In2Ga3BN6 (P-6)
functional: MACE-MPA-0 (machine-learned potential)
remark: doubtful: it includes the strain energy of another functional's geometry
enthalpy of mixing ΔH<sub>mix</sub> from the P63/mcm end members InB<sub>2</sub>N<sub>3</sub> and InGa<sub>2</sub>N<sub>3</sub>: 78.98 meV atom⁻¹